DFT-r2SCAN predicts that TiPdGe (Pnma, No. 62) has a maximum distance from Ti to its first-shell neighbors of 3.397 Å.

DFT-r2SCAN predicts that TaTiIr₁₀ (Pmmm, No. 47) (-2% isotropic strain within the (001) plane) has a maximum distance from Ti to its first-shell neighbors of 2.754 Å and a strain component in the direction normal to (001) of 1.762 %.

DFT-r2SCAN predicts that HfTiCSi (Pm) (+3% biaxial strain in the (100) plane) has a maximum distance from Ti to its first-shell neighbors of 2.384 Å and a strain component in the direction normal to (100) of -1.538 %.

DFT-r2SCAN predicts that ordered Hf₀.₂Ti₀.₈N (Immm, No. 71) has a maximum distance from Ti to its first-shell neighbors of 2.203 Å.

DFT-r2SCAN gives TiAlO3 (Pnma) (+3% biaxial strain in the (001) plane) a maximum distance from Ti to its first-shell neighbors of 2.269 Å and a strain component in the direction normal to (001) of -1.753 %.

HSE06+D3 gives TiCl2 (Fmm2) (+1% biaxial strain in the (010) plane) a maximum distance from Ti to its first-shell neighbors of 2.443 Å and a strain component in the direction normal to (010) of -0.406 %.

DFT-r2SCAN predicts that TiWO₅ (Amm2, No. 38) (-3% isotropic strain within the (010) plane) has a maximum distance from Ti to its first-shell neighbors of 2.000 Å and a strain component in the direction normal to (010) of 1.615 %.

DFT-r2SCAN gives Ti₂WAl₂ (C2/m, No. 12) (at a pressure of 15 GPa) a maximum distance from Ti to its first-shell neighbors of 3.243 Å and a ΔV/V of -8.346 %.